DFT results

hydroxylated α-cristobalite SiO2(101) (single silanols, 4.9 OH/nm²), Cl atom (bonded to Ta; Cl-Ta 2.35 Å; one of 4 alike) of intact adsorbed TaCl5, adsorbate coverage of 0.61 per nm²; r2SCAN ΔSCF on r2SCAN+rVV10 geometries (remark: not checked against measurements); core-level Cl 2p3/2 binding-energy shift (relative to Cl bonded to Ta in gaseous TaCl5, a mean over 5 such atoms): -1.22 eV; initial-state part of the Cl 2p3/2 shift (relative to Cl bonded to Ta in gaseous TaCl5, a mean over 5 such atoms): -0.58 eV; final-state (screening) part of the Cl 2p3/2 shift (relative to Cl bonded to Ta in gaseous TaCl5, a mean over 5 such atoms): -0.64 eV
(0001) face of beta-Si3N4 bearing 6.0 NH2 and 6.0 NH species per square nanometre, Cl atom (in Cl4H5HfN3Ta; bonded to Ta; Cl-Ta 2.40 Å) of the adsorbed product of the step Hf-N-H* + TaCl5 → Hf-N-TaCl4* + HCl (earlier: HfCl4 binds at N-H and loses Cl as HCl, then NH3 replaces the grafted group's Cl with NH2, releasing HCl (three times)), adsorbate coverage of 0.67 per nm²; PBEsol ΔSCF on r2SCAN+rVV10 geometries (remark: not checked against measurements; the product may have lower forms); core-level Cl 2p3/2 binding-energy shift (relative to Cl bonded to Ta in gaseous TaCl5, a mean over 5 such atoms): -4.66 eV
hydroxylated anatase TiO2(001) slab with 4.7 terminally bound OH per nm² of surface, Cl atom (bonded to 2 F, and to O of the surface) of intact adsorbed ClF3, adsorbate coverage of 0.78 per nm²; HSE06 ΔSCF on r2SCAN+rVV10 geometries (remark: not checked against measurements; the real surface's full reconstruction is left out; partly dissociated, with a bond stretched by over 18%; less sure, as electrons probably drifted into a level that the hole pulls down; functionals disagree widely); core-level Cl 2p3/2 binding-energy shift (relative to Cl bonded to 3 F in gaseous ClF3): -3.39 eV
adsorbate-free W (110) facet, Cl atom (bonded to 3 W of the surface) of reacted SiH3Cl (split into SiH3 (on W) and Cl (on W)), adsorbate coverage of 0.88 per nm²; PBEsol ΔSCF on r2SCAN+rVV10 geometries (remark: not checked against measurements; other products may be lower); core-level Cl 2p3/2 binding-energy shift (relative to Cl bonded to Si in gaseous SiH3Cl, after adding the adsorbate-free surface's work function): -1.67 eV
fluorine-terminated m-HfO2(001) with a bridging F density of 7.6 nm⁻², Cl atom (bonded to Hf of the surface) of reacted HCl (split into Cl (on Hf) and H (on O)), adsorbate coverage of 0.95 per nm²; r2SCAN ΔSCF on r2SCAN+rVV10 geometries (remark: not checked against measurements; one of several forms of this termination; the surface is metastable, as it has a lower form; other products may be lower); core-level Cl 2p3/2 binding-energy shift (relative to Cl bonded to H in gaseous HCl): -3.72 eV; initial-state part of the Cl 2p3/2 shift (relative to Cl bonded to H in gaseous HCl): -1.24 eV; final-state (screening) part of the Cl 2p3/2 shift (relative to Cl bonded to H in gaseous HCl): -2.48 eV
adsorbate-free Ru (0001) facet, Cl atom (bonded to P, and to Ru of the surface; one of 2 alike) of intact adsorbed PCl3, adsorbate coverage of 0.99 per nm²; r2SCAN ΔSCF on r2SCAN+rVV10 geometries (remark: not checked against measurements; at best metastable, as a reacted form is lower); core-level Cl 2p3/2 binding-energy shift (relative to Cl bonded to P in gaseous PCl3, after adding the adsorbate-free surface's work function): -2.36 eV; initial-state part of the Cl 2p3/2 shift (relative to Cl bonded to P in gaseous PCl3, after adding the adsorbate-free surface's work function): 0.80 eV; final-state (screening) part of the Cl 2p3/2 shift (relative to Cl bonded to P in gaseous PCl3, after adding the adsorbate-free surface's work function): -3.16 eV
adsorbate-free Ta (110) facet, Cl atom (bonded to 3 Ta of the surface) of the adsorbed product of the step WCl5 → WCl4* + Cl*, adsorbate coverage of 0.81 per nm²; PBEsol ΔSCF on r2SCAN+rVV10 geometries (remark: not checked against measurements; the product may have lower forms); core-level Cl 2p3/2 binding-energy shift (relative to Cl bonded to H in gaseous HCl, after adding the adsorbate-free surface's work function): -2.66 eV
AlN(0001), with three F for every four top Al atoms, Cl atom (bonded to Si, and to Al of the surface) of intact adsorbed SiMe3Cl, coverage 1.00 per nm²; r2SCAN ΔSCF on r2SCAN+rVV10 geometries (remark: not checked against measurements; the slab has an unscreened polarization field; at best metastable, as a reacted form is lower; a bond of the surface opens); core-level Cl 2p3/2 binding-energy shift (relative to Cl bonded to Si in gaseous SiMe3Cl): 1.33 eV; initial-state part of the Cl 2p3/2 shift (relative to Cl bonded to Si in gaseous SiMe3Cl): 2.74 eV; final-state (screening) part of the Cl 2p3/2 shift (relative to Cl bonded to Si in gaseous SiMe3Cl): -1.41 eV